Calculated properties

| Compound | Symmetry | Case | Functional | Remark | Result |
|---|---|---|---|---|---|
| (101) strontium nickel molybdate surface | I4/m, no. 87 | terminated by a half-occupied layer of Ni, with O beneath | r2SCAN+U | - | surface energy 1.20 J/m² |
| (100) NSbSr<sub>2</sub>Zn surface | P2<sub>1</sub>/m, no. 11 | N-terminated, with 2 Sr beneath | r2SCAN+rVV10 | - | outer atoms move out from slab middle (N) -0.09 Å |
| BiO<sub>19</sub>Ta<sub>7</sub> | P-6c2, no. 188 | point defect V<sub>O</sub>, 4h position, fractional coordinates 1/3, 2/3, 0.17 | r2SCAN with HSE06 band edges | further charges may be stable | unpaired electrons (charge +2) 0.00; unpaired electrons (charge +1) 1; unpaired electrons (charge 0) 0.00 |
| 3C-gallium monophosphide | - | S<sub>P</sub>-V<sub>P</sub> associate | r2SCAN | S_P–v_P can rearrange into a lower defect | metastable transition level above valence band (+2/+1) 0.58 eV |
| (011) CdC<sub>6</sub>O<sub>4</sub>Cl<sub>2</sub>·3H<sub>2</sub>O surface | C2/c, no. 15 | terminated by O (out of OH), with H (out of OH) and Cl beneath | r2SCAN+rVV10 | - | filled surface states above valence top 0.79 eV; tensile surface stress averaged over directions 0.1 N/m |
| (100) Be<sub>2</sub>N<sub>3</sub>P surface | Cmc2<sub>1</sub>, no. 36 | Be-terminated, with N beneath | r2SCAN | - | outer atoms move out from slab middle (Be) -0.23 Å |
| monoclinic ZrO2 | P21/c | Al on Zr's site next to Al on Zr's site | HSE06 | - | transition level above valence band (0/-2) 1.82 eV; transition level below conduction band (0/-2) 3.39 eV |
| (10-1) AgF<sub>6</sub>Rh surface | P-1, no. 2 | F-terminated, with 2 F beneath | r2SCAN | - | tensile surface stress averaged over directions 0.5 N/m |
| (101) lithium zinc fluorosulphate surface | Pnma, no. 62 | terminated by a half-occupied layer of Li, with F beneath, from the bulk band edges | r2SCAN | - | electron affinity 1.44 eV |
| aluminum(III) oxide | Pna2<sub>1</sub>, no. 33 | point defect F<sub>O</sub>, Wyck. 4a, frac. coords. 0.02 0.82 0.13, most defect-favoring growth limit | r2SCAN with HSE06 band edges | further charges may be stable | formation energy with Fermi level in mid gap -0.08 eV |
| monoclinic hafnium(IV) oxide | P2<sub>1</sub>/c, no. 14 | C<sub>O</sub>-Sr<sub>Hf</sub> associate | HSE06 | - | binding energy (positive if they attract) (C_O(+4) + Sr_Hf(-2) → C_O–Sr_Hf(+2)) 2.71 eV; binding energy (positive if they attract) (C_O(+1) + Sr_Hf(-2) → C_O–Sr_Hf(-1)) 1.20 eV; binding energy (positive if they attract) (C_O(0) + Sr_Hf(-2) → C_O–Sr_Hf(-2)) 0.64 eV; binding energy (positive if they attract) (C_O(-1) + Sr_Hf(-2) → C_O–Sr_Hf(-3)) -0.47 eV; binding energy (positive if they attract) (C_O(-2) + Sr_Hf(-2) → C_O–Sr_Hf(-4)) -1.73 eV |
| BaSrO (Ba content 89.2%) | Fm-3m, no. 225 | disordered solid solution | HSE06 | - | computed band gap 3.43 eV |
| Ti(AsO4)F | C2/c | (101) surface, ending in 0.5 F (out of TiAsF) over O, O, TiAsF0.5 (out of TiAsF) and O, from the bulk band edges | r2SCAN | - | electron affinity 6.38 eV |
| (001) LaRu<sub>2</sub>Si<sub>2</sub> surface | I4/mmm, no. 139 | terminated by a half-occupied layer of La, with Si beneath | r2SCAN | - | tensile surface stress averaged over directions 0.3 N/m |
| ordered Hg<sub>0.75</sub>Zn<sub>0.25</sub>S | P-43m, no. 215 | point defect Hg<sub>Zn</sub>, under the most favorable growth conditions for the defect | r2SCAN+rVV10 with HSE06 band edges | - | formation energy with Fermi level at valence band top (charge +2) 0.18 eV; formation energy with Fermi level at valence band top (charge 0) 0.08 eV |
| CdGaNO | Pca2<sub>1</sub>, no. 29 | point defect C<sub>N</sub> | r2SCAN with HSE06 band edges | further charges may be stable | unpaired electrons (charge +1) 2; unpaired electrons (charge 0) 1; unpaired electrons (charge -1) 0.00 |
| (0001) GeHgTe surface | P3m1, no. 156 | Hg-terminated, with Ge beneath | r2SCAN+rVV10 | - | work function 3.65 eV |
| barium hexafluoroantimonate | P-1, no. 2 | point defect Ge<sub>Sb</sub> | r2SCAN+rVV10 with HSE06 band edges | further charges may be stable | emission width at 300 K (electron capture at charge 0) 0.92 eV |
| orthorhombic calcium bismuth tantalate | - | point defect Bi<sub>Ca</sub> | DD-RSH-CAM | further charges may be stable | transition level above valence band (+1/0) 4.79 eV; transition level below conduction band (+1/0) 0.21 eV |
| WGe2 | Pnma | (102) surface, ending in Ge over Ge and Ge | r2SCAN | - | outer atoms move out from slab middle (Ge) -0.33 Å |
| c-elemental silicon | - | S<sub>Si</sub>-Cl<sub>i</sub> associate | HSE06 | - | binding energy (positive if they attract) (S_Si(0) + Cl_i(+1) → S_Si–Cl_i(+1)) 2.01 eV; binding energy (positive if they attract) (S_Si(0) + Cl_i(0) → S_Si–Cl_i(0)) 2.10 eV |
| spinel nickel orthogermanate | - | - | r2SCAN+U | - | energy above hull 0.0 meV/atom; density 6.03 g/cm³ |
| AcGe<sub>3</sub>V | P6<sub>3</sub>/mmc, no. 194 | - | r2SCAN | - | energy of formation -0.58 eV per atom |
| CaAl2SiO6 | Cc | O vacancy, site 4a at 0.37 0.22 0.08 | r2SCAN with HSE06 band edges | further charges may be stable | zero phonon line (hole capture at charge +1) 3.85 eV; relaxation energy (hole capture at charge +1) 2.36 eV; mean phonon energy (hole capture at charge +1) 48 meV; lower bound on the Huang Rhys factor (hole capture at charge +1) 48.9; classical barrier to nonradiative capture (hole capture at charge +1) 0.24 eV; emission peak if radiative (hole capture at charge +1) 1.50 eV |
| BaBiFeO<sub>6</sub>Sr | F-43m, no. 216 | - | r2SCAN+U | - | nearest neighbours (Fe–O) 2.00 Å; nearest neighbours (Bi–O) 2.09 Å; nearest neighbours (Ba–O) 2.90 Å; nearest neighbours (Sr–O) 2.90 Å |
| diamond-cubic carbon | - | interstitial Pt diffusion, charge state 0 | CCSD(T) embedded in RPA+ | HSE06's own value at that k-point differs by 0.41 eV from that with the cell's usual sampling, so the defect's levels disperse or its state differs | migration barrier (in all three dimensions) 4.70 eV |
| tetragonal strontium zirconium trioxide | I4/mcm, no. 140 | point defect Nb<sub>Zr</sub> | HSE06 | The perfect crystal gains by a distortion that a defect or a carrier set off in another calculation, so it is probably unstable at 0 K, and these numbers are for the undistorted form | transition level above valence band (+1/0) 4.20 eV; transition level below conduction band (+1/0) 1.02 eV; transition level above valence band (0/-1) 4.69 eV; transition level below conduction band (0/-1) 0.53 eV |
| Cu2(AsO4)Cl | P21/m | (100) surface, ending in half a plane of Cu over Cl, from the bulk band edges | HSE06 | - | ionization potential 7.88 eV |
| CuSe<sub>2</sub>Y | C2/m, no. 12 | point defect H<sub>i</sub> | HSE06 | - | transition level above valence band (+1/-1) 0.91 eV; transition level below conduction band (+1/-1) 1.06 eV |
| (100) AlPdYb surface | Pnma, no. 62 | Yb-terminated, with Al beneath | r2SCAN | - | work function 2.73 eV |
| Br<sub>2</sub>Cl<sub>2</sub>InOTa | C2, no. 5 | - | r2SCAN+rVV10 | - | computed least direct gap 1.91 eV; computed band gap with spin-orbit coupling 1.48 eV |
| hafnium(IV) sulfide | Fd-3m, no. 227 | point defect Cl<sub>S</sub>, under the most favorable growth conditions for the defect | r2SCAN with HSE06 band edges | Its formation energy is below zero at every Fermi level, so either the crystal takes up this defect in bulk, or a competing phase that would limit it isn't listed | formation energy with Fermi level at valence band top (charge +1) -1.59 eV; formation energy with Fermi level at valence band top (charge 0) -0.16 eV |